Calculated properties

Formula, Symmetry, Method, Remark, Volume [Å³/atom]
monoclinic Sn2PbSi, C2, PET-MAD-S 1.6 (machine-learned potential), -, 32.4
In3Ga5Sb8, R3m, r²SCAN, -, 31.2
cubic Sc4Fe3Ru, Im-3m, HSE, doubtful: the cell isn't fully relaxed, 17.2
cubic Pd7Cd, Fm-3m, GGA-PBEsol, -, 15.0